r2SCAN meta-GGA gives cleavage on the (01-12) plane of tungsten carbide (WC) in P-6m2, hexagonal (structure type: WC, bulk layer spacing at the cut: 0.41 Å, terminations of the two faces: C/W) (remark: r2SCAN probably overstates the clean faces' magnetism) a tensile stress across the cleavage plane when rigidly opened by 0.15 Å of 47.3 GPa, a tensile stress across the cleavage plane when rigidly opened by 0.3 Å of 72.5 GPa, a tensile stress across the cleavage plane when rigidly opened by 0.45 Å of 82.3 GPa, a tensile stress across the cleavage plane when rigidly opened by 0.53 Å of 83.3 GPa, a tensile stress across the cleavage plane when rigidly opened by 0.6 Å of 82.6 GPa and a tensile stress across the cleavage plane when rigidly opened by 0.8 Å of 74.4 GPa. r2SCAN meta-GGA predicts that cleavage through a sheet of W on Ru sites in the (0001) plane of ruthenium metal (Ru) in P6_3/mmc, hexagonal (1 W per 4 primitive in-plane unit cells (planar density 3.95 × 10¹⁴ cm⁻²), electrically neutral cell, fracture plane between layers initially 2.13 Å apart) has a tensile stress across the cleavage plane when rigidly opened by 0.25 Å of 33.2 GPa, a tensile stress across the cleavage plane when rigidly opened by 0.45 Å of 40.1 GPa, a tensile stress across the cleavage plane when rigidly opened by 0.54 Å of 40.6 GPa, a tensile stress across the cleavage plane when rigidly opened by 0.65 Å of 40.0 GPa, a tensile stress across the cleavage plane when rigidly opened by 0.9 Å of 35.2 GPa and a tensile stress across the cleavage plane when rigidly opened by 1.4 Å of 22.3 GPa. r2SCAN meta-GGA predicts that cleavage on the (100) plane of GaNi in Pm-3m, cubic (cleaved between atomic layers 1.44 Å apart, one surface Ga-terminated and the other Ni-terminated) (remark: r2SCAN probably overstates the clean faces' magnetism) has a tensile stress across the cleavage plane when rigidly opened by 1.05 Å of 21.9 GPa, a tensile stress across the cleavage plane when rigidly opened by 1.4 Å of 17.7 GPa, a tensile stress across the cleavage plane when rigidly opened by 1.9 Å of 11.4 GPa, a tensile stress across the cleavage plane when rigidly opened by 2.6 Å of 4.89 GPa and a tensile stress across the cleavage plane when rigidly opened by 3.6 Å of 1.20 GPa. r2SCAN meta-GGA gives cleavage through a sheet of Y on Mo sites in the (100) plane of molybdenum (Mo) in Im-3m, cubic (1 Y per 4 primitive in-plane unit cells (planar density 2.52 × 10¹⁴ cm⁻²), electrically neutral cell, fracture plane between layers initially 1.58 Å apart) (remark: r2SCAN probably overstates the clean faces' magnetism) a tensile stress across the cleavage plane when rigidly opened by 0.25 Å of 26.1 GPa, a tensile stress across the cleavage plane when rigidly opened by 0.45 Å of 34.1 GPa, a tensile stress across the cleavage plane when rigidly opened by 0.65 Å of 35.8 GPa, a tensile stress across the cleavage plane when rigidly opened by 0.9 Å of 33.2 GPa, a tensile stress across the cleavage plane when rigidly opened by 1.4 Å of 23.3 GPa and a tensile stress across the cleavage plane when rigidly opened by 2.2 Å of 11.4 GPa.